Simulation summary

Q: What does r2SCAN+rVV10 give for HfSeTe (P-3m1)?
A: The volume is 28 Å³ per atom.